Calculated properties

HSE06 gives Tl6WO12 (R-3) (on the lattice of Bi6WO12) a theoretical minimum direct band gap of 1.403 eV.